When CaAu4Al8Si (space group P4mm) is calculated with DFT-r2SCAN, the 400–700 nm absorption cross section per volume of a sphere in water in the small-particle limit is 16 μm²/μm³ and the 700–1350 nm absorption cross section per volume of a sphere in water in the small-particle limit is 7.2 μm²/μm³. We ran DFT-r2SCAN on Co2PrGe2 (space group I4/mmm, #139) and found that its 400–700 nm absorption cross section per volume of a sphere in water in the small-particle limit is 16 μm²/μm³ and its 700–1350 nm absorption cross section per volume of a sphere in water in the small-particle limit is 7.8 μm²/μm³.